Computed values

crystal & space group & case & theory & remark & result \\
\hline
atomic F adsorbed on Si-terminated Mo3Si(110) precovered with 5.9 F per nm² & - & 1.35 nm² cell & rev-vdW-DF2 & this method missed its lab check on clean surfaces & E_ad (negative = bound) -4.41 eV; adsorption energy penalty vs. the clean surface (positive = weaker binding) 0.68 eV \\
α-Al₂O₃ & - & O vacancy defect adjacent to a Ga substitutional on Al, charge +1, spin 1/2, about C1 symmetry, nucleus: O with 4 Al at 1.88 to 1.96 Å, 3.13 Å from the atom with the most spin & DD-PBE0 on HSE06 geometries & this charge is never the stable one & isotropic part of the ¹⁷O hyperfine tensor -19.5 MHz; axial component of the ¹⁷O hyperfine tensor, (A∥ − A_iso)/2 -4.42 MHz; e²qQ/h for ¹⁷O 2.70 MHz; net unpaired spin inside the atomic Voronoi polyhedron 0.035 electrons \\
gaseous WCl5(NHtBu) & - & name: (tert-butylamido)pentachlorotungsten & PBE0-D3(BJ)//ωB97X-D3(BJ) & not checked against measurements; the ion is at best metastable & adiabatic ionization energy 8.63 eV \\
reaction HCOOH* → HCO* + OH* on Rh(111) precovered with 1.3 hfac per nm² & - & 1.57 nm² cell, hfac: hexafluoroacetylacetonate & harmonic transition-state theory on optB88-vdW//rev-vdW-DF2 & the same calculation in rev-vdW-DF2 missed its lab check on clean surfaces' barriers; the barrier may be too high, as the path starts above the reactants' lowest state; any barrier to entering the layer is left out & log10 of the reactive sticking coefficient at 300 °C, neglecting site blocking by the layer -1.2 \\
one Sr atom on free-standing single-layer 1H-MoS₂ with a lone substitutional Nb on one Mo position & - & - & r2SCAN+rVV10 & not checked against measurements & through-sheet diffusion barrier from where the atom lands 9.57 eV \\
fluorinated rutile TiO₂(110) surface with 5.2 terminal and 5.2 bridging F atoms per nm² & - & etch step *TiF + *O + HF(g) + H2O(g) → *TiF-F + *O-H + H2O(g) (HF splitting its H-F bond over TiF and O, with H2O as the proton's relay), 1.15 nm² surface cell & r2SCAN+rVV10 & not checked against measurements; a better way to the gas may need less; a higher saddle may lie on the way; sensitive to the slab's thickness; the saddle covers only a later part of the step; the surface is metastable, as it has a lower form & overall barrier including desorption (largest rise from any state to a later one) 1.50 eV \\
the reaction Mo(CH2CHCHCH2)2(CH2CHCHCH)* → Mo(CH2CHCHCH2)2* + CH2CHCHCH* on Mo(110) & - & - & harmonic transition-state theory on RPBE//rev-vdW-DF2 & - & log10 of the rate constant of the forward reaction in s⁻¹ at 200 °C -6.3; log10 of the rate constant of the forward reaction in s⁻¹ at 300 °C -2.8; log10 of the rate constant of the forward reaction in s⁻¹ at 400 °C -0.3; log10 of the site-normalized backward rate constant in s⁻¹ at unit coverages, 300 °C -4.0 \\
Ti & P6₃/mmc & Ca dissolved & RPBE on r2SCAN geometries & the same calculation in r2SCAN missed its lab check on differences between solutes; this route is in doubt & Q_vac (equilibrium, from the most stable site) 2.35 eV \\